Calculated properties

compound & symmetry & functional & largest lasting moment of a d shell in the paramagnet [μB] & largest instantaneous moment of a d shell [μB] & mass enhancement of the quasiparticles \\
\hline
Ti$_{3}$ZnCo$_{2}$ & P4/mmm, No. 123 & PBEsol+DMFT & 0.363 & 1.677 & 1.453 \\